Compound; Space group; Case; Method; Remark; Result
hcp Y; -; -; GGA-PBEsol; -; density of states within about 0.4 eV of the Fermi level 1.651 states/eV per atom
TiMoC2; R-3m, No. 166; Cl replacing C (Cl_C), 1 in 14; GGA-PBEsol; -; density of states within about 0.4 eV of the Fermi level 0.400 states/eV per atom
HfTiV2O8; P1, No. 1; -; PBE+rVV10L; -; "density of states within about 0.4 eV of the Fermi level 0.331 states/eV per atom; spin polarisation near the Fermi level 92.66 %; largest spin moment on one atom 0.990 μB"
VSe2; P-3m1, No. 164; under +1.5% of biaxial strain in the (0001) plane; LDA; -; "density of states within about 0.4 eV of the Fermi level 0.721 states/eV per atom; largest spin moment on one atom 0.057 μB"
Sn2GeC; P-4m2, No. 115; -; GGA-PBEsol; -; "density of states within about 0.4 eV of the Fermi level 0.205 states/eV per atom; energy of mixing from SnC and SnGe in the F-43m structure 241.5 meV/atom"
Nb5C2N3; P-6m2, No. 187; -; GGA-PBE; -; density of states within about 0.4 eV of the Fermi level 0.410 states/eV per atom
Zr2Nb3CN4; Cm, No. 8; neutral Nb-on-Zr antisite defect (Nb_Zr) (next to 6 N), 30-atom cell; GGA-PBEsol; -; density of states within about 0.4 eV of the Fermi level 0.349 states/eV per atom
HfZr2N3; Immm; O substituting for N (site 1 of 2), 6.67% O; optB88-vdW; -; density of states within about 0.4 eV of the Fermi level 0.335 states/eV per atom
C15 NbCr2; Fd-3m; neutral Nb vacancy, 24-atom cell; LDA; doubtful; density of states within about 0.4 eV of the Fermi level 0.979 states/eV per atom
CoNi2Al3; P-3m1, No. 164; -; r²SCAN; -; density of states within about 0.4 eV of the Fermi level 0.570 states/eV per atom
purple plague (Al2Au); Fm-3m, No. 225; -; WC; -; density of states within about 0.4 eV of the Fermi level 0.297 states/eV per atom
face-centered tetragonal In; -; -; LDA; -; density of states within about 0.4 eV of the Fermi level 0.438 states/eV per atom